Computed values

| Formula | Space group | System | Theory | Remark | Result |
|---|---|---|---|---|---|
| amorphous SiO2 with 4.1 OH per nm² | - | band of the Si-O stretch of O bonded to Hf and Si (one mode per cell) at the reacting site before the step O-H* + (O)2Hf(NEtMe)2* → (O)3Hf(NEtMe)* + HNEtMe (earlier: Hf(NEtMe)4 binds at O-H and loses NEtMe as HNEtMe, then the grafted group loses NEtMe as HNEtMe to another O-H), 1.5 nm² cell | PBEsol | such values missed their lab check in r2SCAN+rVV10; one small patch, and a learned potential made the glass | wave number (harmonic) 934 cm^-1 |
| Ga replacing Si near the amorphous SiO₂/amorphous InGaZnO₄ interface (structural model 2) | - | a-SiO₂ side, 2.8 Å from interface 1, site with 4 O nearest neighbors | HISS | one site in one model; involves a charge at which the stack's own anions bond to each other; the same calculation in HSE06 missed its lab check | (+1/-1) charge transition level above the VBM of amorphous InGaZnO₄ 1.16 eV |
| hafnia | Pca2₁ | C_O-N_O associate, charge +1, at a 4-fold site of O, C1 symmetry, local vibrational mode: the only one, mainly a stretch of N-C | RPBE at r²SCAN's lattice | its lab check passed, but had no case like this | wave number within the harmonic approximation 1309 cm^-1 |
| (0001) surface of graphite | - | one impact of a neutral 80 eV Ar atom, perpendicular incidence, nominal impact point 0.1 Å from the midpoint of the top layer's widest interatomic gap, incidence axis 1.32 and 1.36 Å from C atoms in that layer, T_s = 0 K, depth zero at the host's topmost atom and increasing into the bulk | r²SCAN molecular dynamics | one trajectory, not a mean | projectile kinetic energy at 0.7 fs 80.01 eV; projectile kinetic energy at 4 fs 79.53 eV; projectile kinetic energy at 7.3 fs 76.04 eV; projectile kinetic energy at 10.8 fs 62.14 eV; projectile kinetic energy at 13.1 fs 47.82 eV; projectile kinetic energy at 14.9 fs 38.56 eV |
| hexagonal gallium nitride | - | Mn_Ga-Hᵢ associate, charge +1, spin 2, about Cs symmetry, nucleus: Ga with 4 N at 1.91 to 1.99 Å and 1 Mn at 2.72 Å, 2.72 Å from the atom with the most spin, mean of 2 alike | r²SCAN on HSE06 geometries | the isotropic part lacks core polarization; in a test radical the isotropic part was over 25% off the all-electron value | isotropic hf interaction constant a of ⁶⁹Ga 9.40 MHz; dipolar hyperfine coupling T(⁶⁹Ga) (A∥ = A_iso + 2T) 1.05 MHz |
| bilayer of ZrSSe (Se-Zr-S from the bottom) on ZrSSe (S-Zr-Se from the bottom) in AbC AbC stacking | - | registry given bottom first, anions in caps | optB86b-vdW | not checked against measurements | frequency of the shearing vibration between rigid layers 20.8 cm^-1; rigid-layer compressional mode frequency 36.6 cm^-1 |
| Ga₂O₃ (amorphous) | - | O atom (of a hydroxyl; neighbours Ga at 1.89 Å (which has 4 O), Ga at 1.92 Å (4 O); H at 0.973 Å; 0.97 Å from the defect) at interstitial H (charge +1; as a hydroxyl; nearest metals Ga at 2.4 Å, Ga at 2.5 Å, Ga at 2.7 Å, Ga at 3.0 Å and Ga at 3.5 Å), spectral broadening 1 eV, measured ZnO peak used as the energy calibration standard | r²SCAN with a full core hole | such values missed their lab check; a learned potential made the glass; includes a lasting rearrangement of the glass | O K-edge XANES onset energy at σ = 0.25 Mb 534.66 eV; centre of gravity of the oxygen K-edge X-ray absorption spectrum over 528–548 eV 539.47 eV; O K-edge XAS peak position (1st of 2 peaks) 536.5 eV; O K-edge photoabsorption peak location (no. 2 of 2) 539.8 eV |
| one adsorbed S atom on an Ni(100) substrate | - | - | transition-state theory on r²SCAN+rVV10 with RPBE's prefactor | this method missed its lab check on barriers | per-path rate constant for hopping in the lowest-barrier direction at 25 °C 1.3e-06 s⁻¹; per-path rate constant for hopping in the lowest-barrier direction at 100 °C 0.0072 s⁻¹; per-path rate constant for hopping in the lowest-barrier direction at 250 °C 130 s⁻¹; per-path rate constant for hopping in the lowest-barrier direction at 400 °C 30000 s⁻¹ |
| molybdenum | Im3̄m | Mn_Mo, 108-atom host supercell | r2SCAN | the functionals find different magnetic states; this functional magnetizes the host in some of these cells, perhaps spuriously | magnetic moment on the Mn atom 3.44 μB |
| aqueous conversion of [Hg(C3H2O4)(OH)(H2O)]⁻ (T-shaped, singlet, ligand bound by 1 carboxyl O) to [Hg(C3H2O4)(OH)]⁻ (T-shaped, singlet, ligand bound by 2 carboxyl O) | - | balanced by liquid water; ligand, in any protonation state: malonate | LC-ωPBE-D3(BJ)/SMD//B3LYP-D4 with no outer waters | not checked against measurements | standard Gibbs energy change at 25 °C -1.1 kJ/mol |
| isolated Br atom on unsupported graphene with a DV defect | - | - | HSE06-D3(BJ) on r²SCAN+rVV10 geometries | r2SCAN+rVV10 missed the one such barrier measured; bonds of the sheet break open; the atom probably desorbs more easily than it passes; partly strain, at r2SCAN+rVV10's lattice constant | permeation barrier across the sheet relative to the landing site 1.74 eV |
| amorphous oxide of In and Ga in the atomic ratio 1:5 | - | Ga atom (neighbours O at 1.78, 1.85 and 1.95 Å; H at 1.53 Å; nearest metal Ga at 3.17 Å; 1.53 Å from the defect) at an O vacancy holding two H (charge 0; as two H on metals; the missing O was bonded to 1 In and 2 Ga; nearest metals Ga at 1.6 Å, Ga at 2.1 Å, In at 2.4 Å, Ga at 3.2 Å and Ga at 3.6 Å) | HSE06 on r²SCAN geometries | such values missed their lab check; a learned potential made the glass; the sign means little, as η is near 1 | ⁷¹Ga quadrupolar coupling constant C_Q -28.3 MHz; electric field gradient asymmetry parameter 0.92 |
| Ruddlesden-Popper Sr₅Ti₄O₁₃ supercell (2 f.u.) containing 1 La on the Sr sublattice and 1 Sc on the Ti sublattice | - | space group P1, fully optimized lattice, most stable atomic arrangement found | DD-PBE0 on r²SCAN+rVV10 geometries | not checked against measurements | computed bandgap 3.49 eV |
| reaction Hf(CH3O)(MeCp)2(CH3)* → Hf(MeCp)2(CH3)* + CH3O* on Si-terminated HfSi(210) (axes b < c < a) | - | - | harmonic transition-state theory on RPBE//rev-vdW-DF2 | DFT didn't follow the whole path; the reactant is unbound in this method, so this means little | base-10 logarithm of the forward reaction rate constant in s⁻¹ at 200 °C 7.9; base-10 logarithm of the forward reaction rate constant in s⁻¹ at 300 °C 8.7; base-10 logarithm of the forward reaction rate constant in s⁻¹ at 400 °C 9.3 |
| diamond cubic silicon | - | Bi_Si-Siᵢ associate, overall spin moment 1 μB when the defect charge is +2, 0 μB when it is +1, metastable arrangement when it is +2 | HISS | one charge is never the lowest (negative U); the pair isn't bound at some charges; one vibration describes it poorly; such values missed their lab check | Huang–Rhys factor in charge state +2, starting from the geometry of charge state +1 23; energy of the effective phonon mode at charge +2, 1D configuration coordinate for the +2/+1 transition 13 meV; Huang–Rhys factor in charge state +1, starting from the geometry of charge state +2 23; energy of the effective phonon mode at charge +1, 1D configuration coordinate for the +2/+1 transition 18 meV; emission FWHM at 0 K for electron capture in charge state +2 0.17 eV |
| niobium trialuminide | I4/mmm | Mg_Nb | RPBE on r²SCAN geometries | not checked against measurements | solution energy of Mg relative to bulk Mg and bulk Nb 2.56 eV |